First-principles data

crystal & case & theory & remark & core-level C 1s binding-energy shift (relative to C bonded to 3 H and N in gaseous SiH2(NMe2)2) [eV] & initial-state part of the C 1s shift (relative to C bonded to 3 H and N in gaseous SiH2(NMe2)2) [eV] & final-state (screening) part of the C 1s shift (relative to C bonded to 3 H and N in gaseous SiH2(NMe2)2) [eV] \\
\hline
a-HfO2 functionalized with OH at 6.7 groups/nm² & C atom (bonded to 3 H and N; one of 4 alike) of intact adsorbed SiH2(NMe2)2, coverage 0.84 × 10¹⁴ cm⁻² & r²SCAN ΔSCF on r²SCAN+rVV10 geometries & not checked against measurements; one small patch, and a learned potential made the glass & -1.12 & 0.17 & -1.29 \\